DFT results

tetragonal tungsten monoboride; GGA-PBEsol; weighted surface energy γ̄ (Wulff shape) 2.88 J/m^2; Wulff area ratio A_{hkl}/A_total for the dominant form 61 %; flatness of the Wulff polyhedron 1; equilibrium crystal shape (ECS) elongation 1.08; sphericity of the Wulff shape 0.92; nanoparticle formation energy (size 5 nm) -0.187 eV per atom
β-diarsenic tritelluride; rev-vdW-DF2; weighted surface energy γ̄ (Wulff shape) 0.30 J/m^2; Wulff area ratio A_{hkl}/A_total for the dominant form 32 %; flatness of the Wulff polyhedron 1.7; equilibrium crystal shape (ECS) elongation 1; sphericity of the Wulff shape 0.90; nanoparticle formation energy (size 5 nm) 0.065 eV per atom
CdHgMg2Se4 [Pmn21]; r2SCAN+rVV10; weighted surface energy γ̄ (Wulff shape) 0.49 J/m^2; Wulff area ratio A_{hkl}/A_total for the dominant form 26 %; flatness of the Wulff polyhedron 1.19; nanoparticle formation energy (size 5 nm) -0.846 eV per atom
Bi2SnHg [Pmmn]; GGA-PBEsol; weighted surface energy γ̄ (Wulff shape) 0.403 J/m^2; Wulff area ratio A_{hkl}/A_total for the dominant form 21 %; flatness of the Wulff polyhedron 1.07; equilibrium crystal shape (ECS) elongation 1; sphericity of the Wulff shape 0.94; nanoparticle formation energy (size 5 nm) 0.129 eV per atom